{"formula": "bare cubic TaN(100), distorted", "case": "MoCl5 adsorbed on a full inhibitor layer of pyridine (bound by pyridine → C5H4N* + ½ H2; 5.2 per nm²), surface cell area 1.54 nm², p = 10 Pa", "xc": "transition-state theory on optB88-vdW//r²SCAN+rVV10", "remark": "not checked against measurements; each molecule is taken to wait as the bound ion; the adsorbed precursor is ionized, so this holds only at about one per cell; the ideal slab's distortion is peculiar to this cell; the reference layer relaxed to a lower form; with estimated vibrations", "log10(equilibrium coverage) of the molecularly adsorbed species at 400 °C, as a fraction of sites and with reactions neglected": 0.0}
{"formula": "amorphous SiO2 with 4.1 OH per nm², carrying the product of O-H* + Ru(acac)2(CO)2 → O-Ru(acac)(CO)2* + Hacac", "case": "H2 adsorbed, 1.45 nm² cell, gas at 10 Pa", "xc": "transition-state theory on ωB97M-V//r²SCAN+rVV10", "remark": "not checked against measurements; one patch of a glass that a learned potential made; the precursor's own reaction is doubtful; the slab has a lower form", "log10(equilibrium coverage) of the molecularly adsorbed species at 250 °C, as a fraction of sites and with reactions neglected": -3.8}
{"formula": "ZnO(0001) (wurtzite, hydroxylated, bridging OH 5.6/nm²)", "case": "MoO2Cl2 adsorbed on a full inhibitor layer of (dimethylamino)trimethylsilane (bound by SiMe3(NMe2) + H* → SiC3H9* + C2H7N; 2.8 per nm²), surface cell area 1.44 nm², p = 10 Pa", "xc": "transition-state theory on HSE06-D3(BJ)//r²SCAN+rVV10", "remark": "not checked against measurements; the polar slab has an unscreened field; with estimated vibrations", "log10(equilibrium coverage) of the molecularly adsorbed species at 400 °C, as a fraction of sites and with reactions neglected": -10.6}
{"formula": "clean (110) surface of molybdenum", "case": "MoO2Cl2 adsorbed on a full inhibitor layer of pinacolborane (bound by HBpin → BC6H12O2* + ½ H2; 2.6 per nm²), less one molecule per cell,, surface cell area 1.54 nm², p = 10 Pa", "xc": "transition-state theory on r²SCAN+rVV10", "remark": "not checked against measurements; with estimated vibrations", "log10(equilibrium coverage) of the molecularly adsorbed species at 400 °C, as a fraction of sites and with reactions neglected": 0.0}
{"formula": "amorphous MoO3 slab with a surface OH density of 4.1 per nm², modeling the native oxide on molybdenum", "case": "MoO2Cl2 adsorbed on a full inhibitor layer of acetic acid (bound by AcOH + OH* → C2H3O2* + H2O; 4.1 per nm²), surface cell area 1.46 nm², p = 10 Pa", "xc": "transition-state theory on HSE06-D3(BJ)//r²SCAN+rVV10", "remark": "not checked against measurements; a structure isn't fully relaxed; one patch of a glass that a learned potential made; the reference layer relaxed to a lower form; with estimated vibrations", "log10(equilibrium coverage) of the molecularly adsorbed species at 400 °C, as a fraction of sites and with reactions neglected": -8.5}
{"formula": "clean (111) surface of copper", "case": "bis(cyclopentadienyl)dimethylhafnium adsorbed on a full inhibitor layer of acetylacetone (enol) (bound by Hacac → C5H7O2* + ½ H2; 2.7 per nm²), surface cell area 1.48 nm², p = 10 Pa", "xc": "transition-state theory on rev-vdW-DF2//r²SCAN+rVV10", "remark": "not checked against measurements; with estimated vibrations", "log10(equilibrium coverage) of the molecularly adsorbed species at 250 °C, as a fraction of sites and with reactions neglected": -9.1}
{"formula": "bare β-Mo2N(001)", "case": "MoO2Cl2 adsorbed, surface cell area 1.44 nm², p = 10 Pa", "xc": "transition-state theory on optB88-vdW//r²SCAN+rVV10", "remark": "not checked against measurements; its electronic state is in doubt; r2SCAN+rVV10's magnetism here may be an artefact; the slab has a lower form", "log10(equilibrium coverage) of the molecularly adsorbed species at 250 °C, as a fraction of sites and with reactions neglected": 0.0}
{"formula": "amorphous Si3N4 with 4.3 NH2 and 4.3 NH per nm²", "case": "bis(N,N'-diisopropylacetamidinato)cobalt adsorbed, 2.33 nm² cell, gas at 10 Pa", "xc": "transition-state theory on r²SCAN+rVV10", "remark": "not checked against measurements; one patch of a glass that a learned potential made; the slab has a lower form", "log10(equilibrium coverage) of the molecularly adsorbed species at 250 °C, as a fraction of sites and with reactions neglected": -4.2}
{"formula": "amorphous HfO2 with 6.7 OH per nm²", "case": "tetrakis(dimethylamido)hafnium adsorbed on a full inhibitor layer of butyl(dimethylamino)dimethylsilane (bound by SiMe2(nBu)(NMe2) + H* → SiC6H15* + C2H7N; 2.5 per nm²), less one molecule per cell,, 1.19 nm² cell, gas at 10 Pa", "xc": "transition-state theory on ωB97M-V//r²SCAN+rVV10", "remark": "not checked against measurements; one patch of a glass that a learned potential made; with estimated vibrations", "log10(equilibrium coverage) of the molecularly adsorbed species at 250 °C, as a fraction of sites and with reactions neglected": -12.1}
{"formula": "pristine TiN(100)", "case": "TiBr4 adsorbed on a full inhibitor layer of butanethiol (bound by BuSH → C4H9S* + ½ H2; 5.6 per nm²), surface cell area 1.78 nm², p = 10 Pa", "xc": "transition-state theory on rev-vdW-DF2//r²SCAN+rVV10", "remark": "not checked against measurements; the reference layer relaxed to a lower form; with estimated vibrations", "log10(equilibrium coverage) of the molecularly adsorbed species at 400 °C, as a fraction of sites and with reactions neglected": -11.2}
{"formula": "Ru(0001)-(2×2)-O (0.25 ML, hcp sites)", "case": "tetrakis(tert-butoxo)hafnium adsorbed, surface cell area 1.76 nm², p = 10 Pa", "xc": "transition-state theory on optB88-vdW//r²SCAN+rVV10", "remark": "not checked against measurements; includes a rearrangement of the surface", "log10(equilibrium coverage) of the molecularly adsorbed species at 250 °C, as a fraction of sites and with reactions neglected": -2.4}
{"formula": "disordered RuO2 on Ru(0001) with an OH density of 3.8 nm⁻² (ruthenium native-oxide model)", "case": "tricarbonyl(trimethylenemethane)ruthenium adsorbed on a full inhibitor layer of acetylacetone (enol) (bound by Hacac + OH* → C5H7O2* + H2O; 2.5 per nm²), surface cell area 1.57 nm², p = 10 Pa", "xc": "transition-state theory on r²SCAN+rVV10", "remark": "not checked against measurements; one patch of a glass that a learned potential made; with estimated vibrations", "log10(equilibrium coverage) of the molecularly adsorbed species at 250 °C, as a fraction of sites and with reactions neglected": -5.0}
{"formula": "bare CoSi2(111) with the surface stacking sequence Si/Co/Si", "case": "tetrakis(dimethylamido)hafnium adsorbed on a full inhibitor layer of butanethiol (bound by BuSH → C4H9S* + H*; 3.6 per nm²), less one molecule per cell,, surface cell area 1.10 nm², p = 10 Pa", "xc": "transition-state theory on r²SCAN+rVV10", "remark": "not checked against measurements; with estimated vibrations", "log10(equilibrium coverage) of the molecularly adsorbed species at 250 °C, as a fraction of sites and with reactions neglected": -5.8}
{"formula": "hydroxylated rutile SnO2(110), with 4.7 terminal OH and 4.7 bridging OH per nm²", "case": "MoO2Cl2 adsorbed on a full inhibitor layer of (dimethylamino)trimethylsilane (bound by SiMe3(NMe2) + H* → SiC3H9* + C2H7N; 2.3 per nm²), 1.29 nm² cell, gas at 10 Pa", "xc": "transition-state theory on HSE06-D3(BJ)//r²SCAN+rVV10", "remark": "not checked against measurements; sensitive to the slab's thickness; with estimated vibrations", "log10(equilibrium coverage) of the molecularly adsorbed species at 400 °C, as a fraction of sites and with reactions neglected": -9.9}
{"formula": "amorphous InGaZnO4 with 6.9 OH/nm²", "case": "methoxo(methyl)bis(methylcyclopentadienyl)hafnium adsorbed, surface cell area 1.16 nm², p = 10 Pa", "xc": "transition-state theory on r²SCAN+rVV10", "remark": "not checked against measurements; one patch of a glass that a learned potential made; the slab has a lower form", "log10(equilibrium coverage) of the molecularly adsorbed species at 250 °C, as a fraction of sites and with reactions neglected": -3.6}
{"formula": "amorphous TiO2 with 4.1 OH per nm², carrying the product of O-H* + MoO2(acac)2 → O-MoO2(acac)* + Hacac", "case": "H2 adsorbed, 1.46 nm² cell, gas at 10 Pa", "xc": "transition-state theory on r²SCAN+rVV10", "remark": "not checked against measurements; one patch of a glass that a learned potential made; the precursor's own reaction is doubtful", "log10(equilibrium coverage) of the molecularly adsorbed species at 250 °C, as a fraction of sites and with reactions neglected": -8.1}